With HSE06, we obtain for Cd at the In position in In2AuBaGe in I4mm, No. 107 (1 in 10) (remark: doubtful) a substitution energy of 0.15 eV.
Calculations on Zr at the Nb position in Mo5Nb4 in I4/mmm, No. 139 (1 in 12) with r2SCAN yield a substitution energy of 0.46 eV.
With HSE06, we obtain for Cl at the C position in Ni3C in R-3c, No. 167 (1 in 8) (remark: doubtful: it includes the strain energy of another functional's geometry) a substitution energy of 2.13 eV.
With PET-MAD-S 1.6 (machine-learned potential), we obtain for Ga at the Ge position in AlMo4GeC2 in P-6m2, No. 187 (1 in 4) a substitution energy of -0.17 eV.